{"compound": "In0.625Al0.375As/In0.25Ga0.75As (substrate: InP(001))", "method": "HSE06 with spin–orbit coupling", "electron barrier from the first layer into the second [eV]": -0.289, "hole barrier from the first layer into the second [eV]": -0.251, "theoretical first layer's gap [eV]": 1.149, "theoretical second layer's gap [eV]": 0.609}
{"compound": "Ni(001) on Al-ended LiAlO2(101) (γ-LiAlO2 structure)", "method": "r2SCAN+rVV10", "spacing [Å]": 1.49}
{"compound": "BeTe (110) contacted by Zr3O (11-23)", "method": "r2SCAN+rVV10 with HSE06 band edges", "remark": "this method failed a lab check: a barrier's change between two metals on one substrate", "electron barrier [eV]": 1.18, "hole barrier [eV]": 1.21}
{"compound": "Zn0.125Cd0.875S/Hg0.625Mg0.375S (substrate: InP(110))", "method": "HSE06 with spin–orbit coupling", "electron barrier from the first layer into the second [eV]": -0.417, "hole barrier from the first layer into the second [eV]": -0.169, "theoretical first layer's gap [eV]": 2.081, "theoretical second layer's gap [eV]": 1.495}
{"compound": "amorphous Zn0.6Ba0.4O deposited on GaN", "method": "r2SCAN with hybrid band edges", "remark": "a learned potential made the glass; this method failed a lab check: barrier for electrons", "electron barrier [eV]": 0.553}
{"compound": "TiB (210) with a La (111) overlayer", "method": "r2SCAN+rVV10", "work of separation [J/m²]": 2.76, "work of adhesion (at most twice the metal's surface energy) [J/m²]": 1.70, "contact angle [degrees]": 0, "spacing [Å]": 2.25}
{"compound": "Na2Te (110) with a cubic HfO2 (110) overlayer", "method": "r2SCAN+rVV10", "work of separation [J/m²]": 1.09, "shortest distance across [Å]": 2.27, "interface dipole [eV]": -0.23}
{"compound": "Si (111) contacted by Al (111)", "observed": "Al on Si: Schottky barrier for electrons = 0.7 eV (n-type, cleaved surface, C/V), Schottky barrier for holes = 0.58 eV (typical value, p-type)", "method": "r2SCAN+rVV10 with HSE06 band edges", "remark": "this method failed a lab check: a barrier's change between two metals on one substrate", "electron barrier [eV]": 0.50, "hole barrier [eV]": 0.62}
{"compound": "BaHBr (001) on top of ε-GaSe (0001)", "method": "r2SCAN+rVV10 with HSE06 band edges", "valence offset (film less substrate) [eV]": -0.66, "conduction offset (film less substrate) [eV]": 1.64}
{"compound": "AlP (110) with a Ba2BiSbO6 (10-11) overlayer", "method": "r2SCAN+rVV10", "work of separation [J/m²]": 0.80, "shortest distance across [Å]": 1.75, "interface dipole [eV]": -1.95}
{"compound": "MgSe2 (100) with a RuSi (100) overlayer", "method": "r2SCAN+rVV10", "work of separation [J/m²]": 1.57, "shortest distance across [Å]": 2.40, "interface dipole [eV]": 0.06}
{"compound": "Si/Si0.65625Ge0.28125Sn0.0625 (substrate: Si0.75Ge0.25(110))", "method": "HSE06 with spin–orbit coupling", "electron barrier from the first layer into the second [eV]": 0.092, "hole barrier from the first layer into the second [eV]": -0.402, "theoretical first layer's gap [eV]": 1.052, "theoretical second layer's gap [eV]": 0.742}
{"compound": "PbSnO3/Sr0.5Ca0.5ZrO3 (substrate: PbSnO3(001))", "method": "a dielectric-dependent hybrid with spin–orbit coupling", "hole barrier from the first layer into the second [eV]": 1.071, "theoretical first layer's gap [eV]": 3.003, "theoretical second layer's gap [eV]": 5.992}
{"compound": "ZrSi/Si (001) Schottky contact, with C segregation", "method": "r2SCAN with HSE06 band edges", "remark": "this method failed its lab check", "electron barrier [eV]": 0.46, "hole barrier [eV]": 0.65}
{"compound": "monoclinic BiVO4 (110) on top of Ho2O2Se (0001)", "method": "r2SCAN+rVV10 with HSE06 band edges", "remark": "4f levels left out", "valence offset (film less substrate) [eV]": -2.09, "conduction offset (film less substrate) [eV]": -1.91}
{"compound": "crystalline WZrC2 on an amorphous Al2O3 substrate, with 2 O/nm² at the interface", "method": "r2SCAN with HSE06 band edges", "remark": "a learned potential made the glass; doubtful", "hole barrier [eV]": 3.439}